DFT results

When the reaction Ru(CH3)Cp(CO)2(g) + 3 N2H4(g) → Ru(s) + 6 HCN(g) + 2 CO(g) + 7 H2(g) is calculated with RPBE//rev-vdW-DF2 (remark: this method missed its lab check, putting depositions too far uphill), the ZPE-uncorrected reaction energy (electronic energies only) is 7.36 eV, the free energy of reaction, ΔG_r, at 200 °C and a partial pressure of 1 bar for each gas is -1.95 eV, the free energy of reaction, ΔG_r, at 300 °C and a partial pressure of 1 bar for each gas is -3.48 eV and the free energy of reaction, ΔG_r, at 400 °C and a partial pressure of 1 bar for each gas is -5.02 eV.
When a suspended (100)-oriented film, 0.39 nm in thickness, of Ir (space group Fm-3m) (2 atomic layers, 300 K, current along [001]) is calculated with PBEsol + non-self-consistent spin-orbit coupling on rescaled r2SCAN geometries (remark: not checked against measurements; the relaxation wasn't fully converged; functionals differ widely on its moments), the G_ball/W (ΔE_F = -0.2 eV) is 10.1 G₀/nm, the G_ball/W (ΔE_F = -0.1 eV) is 10.6 G₀/nm, the G_ball/W (ΔE_F = +0.1 eV) is 9.79 G₀/nm and the G_ball/W (ΔE_F = +0.2 eV) is 8.85 G₀/nm.
When an O atom (bonded to 3 Ga; 3.77 Å from the defect) at an O vacancy (charge +2; the missing O was bonded to 2 In and 1 Zn; nearest metals In at 2.0 Å, In at 2.1 Å, Zn at 2.8 Å, Zn at 3.5 Å and Ga at 3.6 Å) in amorphous InGaZnO4 is calculated with LAK on r2SCAN geometries (remark: such values missed their lab check; a learned potential made the glass; includes a lasting rearrangement of the glass), the ¹⁷O quadrupole coupling C_Q (eQV_zz/h) is 5.45 MHz.
We ran r2SCAN+rVV10 on the band of the O-H stretch of weakly hydrogen-bonded OH bonded to Si (the lower in wavenumber of 2 such; one mode per cell) at the reacting site before the step Hf-O-H* + HfCl4 → Hf-O-HfCl3* + HCl (earlier: HfCl4 binds at O-H and loses Cl as HCl, then H2O replaces the grafted group's Cl with OH, releasing HCl (three times)) on α-cristobalite SiO2(101) with 4.9 single silanols per nm² (1.6 nm² cell) (remark: such values missed their lab check in r2SCAN+rVV10) and found that its band position (harmonic approximation) is 3683 cm-1 and its harmonic vibrational frequency upon H-to-D isotopic substitution is 2683 cm-1.
We ran one-shot HSE06 on r2SCAN+rVV10 orbitals and geometries on a free-standing (112) slab of tetragonal (P42/nmc) HfO2 with 8 cation layers (indexed on a 3.6 × 3.6 × 5.2 Å cell, with 1 HF taken up on each face per 36 Å² cell) (remark: not checked against measurements) and found that its energy of the parent bulk crystal relative to the bulk monoclinic (P21/c) phase is 155.5 meV per cation.
When the aqueous-phase scission of the Si-O linkage by OH⁻ in the Si(CH3)(OH)2-OSi(OH)3 cluster representing an organosilicate low-κ dielectric (3 further explicit waters, etchant at 1 mol/L, associative path) is calculated with PBE0-D3(BJ)/SMD//B3LYP-D4 (remark: this method missed its lab check), the Gibbs free energy of the reactant complex relative to the separated reactants at 25 °C is -25.5 kJ/mol, the ΔG_TS1 referenced to the separate reactants (Si–O bond making and H transfer, T = 25 °C) is 37.0 kJ/mol, the free energy ΔG of the reaction intermediate referenced to infinitely separated reactants (adduct, 25 °C) is 23.3 kJ/mol, the G_rel(TS2) at 25 °C (Si–O bond rupture, isolated reactants = 0) is 40.0 kJ/mol and the Gibbs energy ΔG of the post-reactive complex relative to the reactants at infinite separation (25 °C) is -12.5 kJ/mol.
We ran DFT-r2SCAN on a Ga atom (bonded to 4 O; 3.90 Å from the defect) at interstitial H (charge -1; as a hydroxyl; nearest metals Zn at 2.4 Å, Zn at 2.5 Å, In at 2.7 Å, Zn at 2.8 Å and Zn at 3.3 Å) in amorphous In-Ga-Zn oxide (In:Ga:Zn = 1:1:2) (remark: such values missed their lab check; a learned potential made the glass; metals trap two of the electrons, and in HSE06 such forms are almost never as stable as charge +1; includes a lasting rearrangement of the glass) and found that its NQCC C_Q for Ga-71 is -14.6 MHz and its asymmetry parameter of the nuclear quadrupole interaction is 0.44.
When the Mo(CH3)Cl2 adsorbate on Mo(110) is calculated with r2SCAN+rVV10//rev-vdW-DF2 (remark: the same calculation in rev-vdW-DF2 missed its lab check; some starts fell apart, so it may be short-lived), the formation energy relative to Mo(s), CH4(g), HCl(g) and H2(g) is -2.68 eV.
When surface decomposition of SiFI2* to SiFI* + I* on the Si termination of CoSi2(111) is calculated with optB88-vdW//rev-vdW-DF2 (remark: not checked against measurements), the ΔE of reaction with adsorbates at infinite separation is -0.29 eV.
When a surface Si atom (bonded to 3 Si, and to Si of the adsorbate; level with the adsorbate-free surface's top heavy atom) beside the adsorbed product of the step Si-H* + SiPh(OMe)3 → Si-SiPh(OMe)2* + MeOH on H-terminated Si(100)-(2×1) (one H per dimer atom) (coverage 0.85 per nm²) is calculated with HSE06 ΔSCF on r2SCAN+rVV10 geometries (remark: its lab check passed, but had no case like this; the product may have lower forms), the Si 2p3/2 XPS binding energy referred to the vacuum level of the surface before adsorption and calibrated to a single measured peak is 103.87 eV and the ΔBE(Si 2p3/2) vs. the substrate peak is -0.04 eV.
When the reaction Rh(acac)(CO)2* → Rh(acac)(CO)* + CO* on Rh(111) precovered with 5.1 H per nm² (1.57 nm² cell, acac: acetylacetonate) is calculated with RPBE//rev-vdW-DF2, the E_TS − E_IS, with the adsorbed reactant as initial state is 0.29 eV, the transition-state level on the energy profile, with the gas-phase reactant as zero is -0.38 eV and the change in apparent activation energy relative to the clean surface, both measured from the gas phase is 0.06 eV.
When Ca-substituted polar orthorhombic Hf0.5Zr0.5O2 with Ca on 3.12% of cation sites and 1.56% of the O sites vacant to compensate it ((111) film at 0% biaxial strain, one quasi-random Zr16Hf15CaO63 cell, single domain, axis 1 the long one and 3 along the polarization as counted from fluorite) is calculated with r2SCAN+rVV10 (remark: not checked against measurements), the elastic constant C11 is 378 GPa, the elastic constant C22 is 389 GPa, the elastic constant C33 is 384 GPa, the elastic constant C23 is 128 GPa, the elastic constant C13 is 118 GPa and the elastic constant C12 is 150 GPa.
We ran PBEsol + Boltzmann transport with a constant mean free path on orthorhombic CuS (space group Cmcm) (r2SCAN structure, axes a < b < c) (remark: the same calculation in r2SCAN missed its lab check; so anisotropic that a polycrystal's value can lie far from the mean) and found that its weak-field ordinary Hall coefficient at 295 K with the magnetic field along the a axis is 3.45 ×10⁻¹⁰ m³/C, its weak-field ordinary Hall coefficient at 295 K with the magnetic field along the b axis is 4.27 ×10⁻¹⁰ m³/C, its ordinary Hall coefficient R_0 in the low-field limit (T = 295 K, H ∥ c, negative for electrons) is 6.53 ×10⁻¹⁰ m³/C and its direction-averaged ordinary low-field Hall coefficient R_H at 295 K (negative for electrons) is 4.75 ×10⁻¹⁰ m³/C.
We ran PBEsol (partly with r2SCAN force constants) + T-matrix and Boltzmann transport on Au on Al's site in wurtzite AlN (space group P63mc) (charge +1, 3 unpaired electrons, no free-carrier scattering, 1e20 defects/cm³) (remark: the same calculation in r2SCAN missed its lab check on dopants that give free carriers; leaves out scattering by the defect's spin or reorientation; from a small supercell, whose images affect the defect strongly) and found that its average phonon-defect relaxation rate 1/τ at 2 THz, mass mismatch only is 11 ns⁻¹, its average phonon-defect relaxation rate 1/τ at 3 THz, mass mismatch only is 280 ns⁻¹, its average phonon-defect relaxation rate 1/τ at 4 THz, mass mismatch only is 370 ns⁻¹, its average phonon-defect relaxation rate 1/τ at 6 THz, mass mismatch only is 69 ns⁻¹, its average phonon-defect relaxation rate 1/τ at 8 THz, mass mismatch only is 65 ns⁻¹ and its average phonon-defect relaxation rate 1/τ at 12 THz, mass mismatch only is 73 ns⁻¹.
We ran LAK on r2SCAN geometries on a Zn atom (neighbours O at 1.92, 1.97 and 2.00 Å; nearest metal Zn at 2.49 Å; 2.06 Å from the defect) with the most spin in its sphere at an O vacancy (charge +1; the missing O was bonded to 1 In and 3 Zn; nearest metals Zn at 1.6 Å, In at 2.1 Å, Zn at 2.1 Å, Zn at 2.5 Å and Zn at 3.1 Å) in amorphous In-Zn oxide (In:Zn = 1:3) (remark: not checked against measurements; a learned potential made the glass; it may ionize in a larger cell; the isotropic part lacks core polarization; this form is never the stable one in HSE06) and found that its ⁶⁷Zn Fermi contact coupling constant is 231 MHz, its ⁶⁷Zn hyperfine coupling A_xx (smallest-magnitude principal value) is 219 MHz, its ⁶⁷Zn hyperfine coupling A_yy (intermediate-magnitude principal value) is 223 MHz and its largest-magnitude principal component of the zinc-67 hyperfine interaction is 250 MHz.
When vacancy-assisted cobalt migration in Ta2C (space group P-3m1) (on Ta's site, paired with a vacancy of Ta) is calculated with RPBE on r2SCAN geometries, the local magnetic moment on Co in the most stable configuration is 0.0 μ_B.